First-principles data

tetragonal BeCdSe2 (110) surface [#122], film 6.0 angstroms in thickness
functional: LDA
conduction band minimum below the vacuum level: 4.00 eV

Mg5Se4Te [I-4m2], (100) surface, 4.3 Å film
functional: r2SCAN
conduction band minimum below the vacuum level: 2.96 eV

W2STe3 [Pm], sheet, 1 layer
functional: r2SCAN+rVV10
remark: doubtful
conduction band minimum below the vacuum level: 4.82 eV

TiS2, sheet
functional: r2SCAN
conduction band minimum below the vacuum level: 5.77 eV

monoclinic CaO5TeZn (110) surface [#15], film 10.1 angstroms in thickness
functional: PBEsol
conduction band minimum below the vacuum level: 4.23 eV

orthorhombic Pb2S3Sn (001) surface [#59], film 11.8 angstroms in thickness
functional: r2SCAN
conduction band minimum below the vacuum level: 2.93 eV

rhombohedral CsRhSe2 (11-20) surface [#160], film 7.8 angstroms in thickness
functional: LDA
conduction band minimum below the vacuum level: 2.75 eV

orthorhombic BaBi2O6 (010) surface [#70], film 8.1 angstroms in thickness
functional: r2SCAN+rVV10
conduction band minimum below the vacuum level: 4.95 eV

tetragonal La2O2Pd (101) surface [#139], film 11.3 angstroms in thickness
functional: mBEEF
conduction band minimum below the vacuum level: 2.04 eV

rhombohedral CF2Sc2 [#166], freestanding sheet, N = 3 layers
functional: rev-vdW-DF2
conduction band minimum below the vacuum level: 4.20 eV

monoclinic Al2GaSb3 (010) surface [#9], film 13.0 angstroms in thickness
functional: PBEsol
conduction band minimum below the vacuum level: 4.20 eV

monoclinic BaO3Pd (100) surface [#12], film 9.7 angstroms in thickness
functional: r2SCAN+rVV10
conduction band minimum below the vacuum level: 2.21 eV

CaPtH4 [Immm], (100) surface, 3.9 Å film
functional: LDA
conduction band minimum below the vacuum level: 3.73 eV

CsScS2 [P63/mmc], (11-20) surface, 7.7 Å film
functional: SOGGA
conduction band minimum below the vacuum level: 1.93 eV

CaMg5P4 [P-3m1], (11-20) surface, 8.4 Å film
functional: r2SCAN+D4
conduction band minimum below the vacuum level: 2.80 eV

monoclinic Bi5SbSe3Te6 [#8], freestanding sheet, number of layers: 1
functional: rVV10
remark: doubtful
conduction band minimum below the vacuum level: 4.90 eV

orthorhombic CdCu2S2SiTe2 (110) surface [#42], film 5.8 angstroms in thickness
functional: r2SCAN
conduction band minimum below the vacuum level: 4.66 eV

trigonal CGe3Si2 (11-20) surface [#156], film 9.3 angstroms in thickness
functional: BEEF-vdW
conduction band minimum below the vacuum level: 4.71 eV

monoclinic At3In [#12], freestanding sheet, number of layers: 1
functional: LDA
conduction band minimum below the vacuum level: 4.65 eV

BiInO3 [Pnma], (001) surface, 5.6 Å film
functional: PBEsol
conduction band minimum below the vacuum level: 2.99 eV

orthorhombic Ca2O4Pt (100) surface [#55], film 5.7 angstroms in thickness
functional: PBEsol
conduction band minimum below the vacuum level: 3.62 eV

trigonal AlAsSSi [#156], freestanding sheet, N = 2 layers
functional: MS-PBEl
remark: doubtful
conduction band minimum below the vacuum level: 4.56 eV

orthorhombic Ag2GeS2Se (100) surface [#36], film 17.7 angstroms in thickness
functional: HSE12s
conduction band minimum below the vacuum level: 4.26 eV

NaLiZnSe2 [C2/m], (110) surface, 15.2 Å film
functional: r2SCAN
conduction band minimum below the vacuum level: 2.93 eV

tetragonal AgO4VZn (100) surface [#82], film 7.6 angstroms in thickness
functional: HSE06
conduction band minimum below the vacuum level: 4.10 eV

cubic CaF6He2Zr (110) surface [#225], film 6.0 angstroms in thickness
functional: HSE12
conduction band minimum below the vacuum level: 1.67 eV

tetragonal NiO4Ta (110) surface [#109], film 11.6 angstroms in thickness
functional: HISS
conduction band minimum below the vacuum level: 6.96 eV

tetragonal AuBr4Fr5 (100) surface [#139], film 7.8 angstroms in thickness
functional: HISS
conduction band minimum below the vacuum level: 1.91 eV

Mg2Cd3S3Se2 [R3m], (11-20) surface, 4.1 Å film
functional: HSE06
conduction band minimum below the vacuum level: 3.30 eV

tetragonal Mg3BN3 (magnesium boron nitride) [#123], (110) face, film 4.4 angstroms in thickness
functional: HISS
conduction band minimum below the vacuum level: 2.57 eV

orthorhombic Ag2BaSe2SiTe2 (110) surface [#42], film 7.3 angstroms in thickness
functional: PBEsol
conduction band minimum below the vacuum level: 3.57 eV

tetragonal InAsO4 (indium arsenate) [#141], (110) face, film 9.7 angstroms in thickness
functional: WC
conduction band minimum below the vacuum level: 5.90 eV